Within DFT (r2SCAN), an O atom (bonded to 1 Ga and 2 Zn; to 1 In, 1 Ga and 2 Zn without the defect; 3.22 Å from the defect) at interstitial H (charge -1; as a hydroxyl; nearest metals Ga at 2.3 Å, Zn at 2.5 Å, Zn at 2.6 Å, In at 3.0 Å and Zn at 3.1 Å) in amorphous InGaZnO4 (cooled at 3 K/ps) (remark: not checked against measurements; a learned potential made the glass; it may ionize in a larger cell; metals trap two of the electrons, and in HSE06 such forms are almost never as stable as charge +1; without the cell's charged background, about 0.2 eV higher per unit of positive charge; with the core hole its sign may differ) is found to have an initial-state O 1s binding-energy shift (relative to its element's mean in the defect-free film) of -0.61 eV and an initial-state O 1s binding-energy shift (relative to the same atom without the defect) of -0.78 eV.